Calculated properties

## hexagonal YScAu2Si2 (No. 187)
r2SCAN results
density: 8.57 g/cm³
energy above competing phases: 31 meV/atom
cohesive energy: 4.89 eV/atom
states at Fermi level: 0.16 per eV per atom

## triclinic Zr2O3(CNO)2 (No. 2)
r2SCAN+rVV10 results
net magnetic moment: 0.00 μB/atom

## CaF2-type NiSi2
r2SCAN results
highest vibration at Γ, without the longitudinal shift: 329 cm⁻¹
lowest optical vibration: 318 cm⁻¹
root-mean-square frequency of the vibrations: 264 cm⁻¹

## tetragonal Ca2MgTl3 (No. 123)
r2SCAN results
share of sunlight that a flat surface absorbs: 23 %
plasmonic quality −ε1/ε2 at 300 nm: 0.84
reflectance at 300 nm: 58 %
transmittance of daylight through a film 10 nm thick: 47 %

## Cs2KYF6 (Fm-3m)
HSE06 results
electronic permittivity: 2.06
lowest optical vibration at Γ: -52 cm⁻¹
highest vibration at Γ, with the longitudinal shift: 478 cm⁻¹

## orthorhombic PaCoGa2 (No. 63)
r2SCAN results
net magnetic moment: 0.00 μB/atom

## monoclinic CaAl2O4 (No. 5)
r2SCAN results
remark: without LO-TO splitting
highest zone-center phonon frequency: 913 cm-1

## kyawthuite (BiSbO4) (No. 15)
HSE06 results
electronic permittivity: 4.61
lowest optical vibration at Γ: 60 cm⁻¹
highest vibration at Γ, with the longitudinal shift: 801 cm⁻¹

## triclinic Na5LiB2P4 (No. 2)
r2SCAN+rVV10 results
net magnetic moment: 0.00 μB/atom

## trigonal RbK2ScV2O8 (No. 164)
r2SCAN results
volume: 15.5 Å³/atom

## UBe16C9 (R-3m)
r2SCAN results
volume: 7.3 Å³/atom

## orthorhombic NaLiWO4 (No. 63)
r2SCAN results
electronic permittivity: 2.72
lowest optical vibration: 57 cm⁻¹
highest vibration at Γ, with the longitudinal shift: 947 cm⁻¹
frequency of Li in step with its own copies: 382 cm⁻¹

## monoclinic AgSb2Se3Cl (No. 11)
an optimally tuned hybrid (PBE-based, with a spin-orbit correction) results
computed excess of the least direct gap over the band gap, by the optimally tuned hybrid: 0.19 eV

## ZrO2 (P42/nmc)
DD-r2SCANH with spin-orbit coupling results
excess of the least direct gap over the band gap by DD-r2SCANH: 0.08 eV

## rhombohedral NaN3
r2SCAN+rVV10 results
volume: 14.0 Å³/atom

## orthorhombic NaNH2 (No. 59)
r2SCAN+D3 results
density: 1.56 g/cm³
energy above competing phases: 6 meV/atom
measured: NaNH2 (Fddd): density 1.39 g/cm³ (298 K)

## tetragonal ThSb2 (No. 129)
anisotropic Eliashberg theory in PBEsol results
superconducting temperature by anisotropic Eliashberg theory: 0.0 K

## LiOs2Be7Si2 (P3m1)
isotropic Eliashberg theory in r2SCAN results
superconducting temperature by isotropic Eliashberg theory in r2SCAN: 4.2 K

## cubic MgIrSb (No. 216)
r2SCAN results
ratio of the second-greatest to the greatest of the three principal plasma energies: 1
mean ε2 of the transitions between bands from 800 to 2500 nm: 16.0
mean absorption of a small sphere in water from 700 to 1350 nm: 6.8 μm² per μm³
mean absorption of a small sphere in water from 400 to 700 nm: 30.3 μm² per μm³

## tetragonal MgRuSi (No. 107)
r2SCAN results
density: 5.84 g/cm³
energy above competing phases: 43 meV/atom
cohesive energy: 4.70 eV/atom
states at Fermi level: 0.08 per eV per atom

## rhombohedral KBiTi2O6 (No. 146)
HSE06 results
computed band gap: 4.52 eV
measured: K0.5Bi0.5TiO3 (alloy, P4mm): optical gap 3.01 eV (ceramic, direct, (αhν)^2 plot, UV-visible Tauc plot)

## hexagonal BaAg2Se2 (No. 194)
r2SCAN+rVV10 results
hole mass in the heaviest direction: 1.81 mₑ
holes' distance to the next band at their edge: 0.54 eV
electrons' least distance to the next band, among the states near their edge: 0.78 eV
holes' least distance to the next band, among the states near their edge: 0.44 eV
distance from the electrons' edge to the other spin's: 0.00 eV
distance from the holes' edge to the other spin's: 0.00 eV

## ScRhO3 (R-3)
the Bethe-Salpeter equation (on r2SCAN's bands) results
binding energy of the lowest singlet exciton by the Bethe-Salpeter equation: 1.027 eV
separation of the first bright exciton from the lowest singlet: 131 meV
total oscillator strength of the first bright exciton: 0.16 per nm³
best-polarised oscillator strength of the first bright exciton: 0.2 per nm³
height of the lowest singlet exciton above the lowest triplet: 436.1 meV

## fcc Ga
r2SCAN results
formation energy: 0.14 eV/atom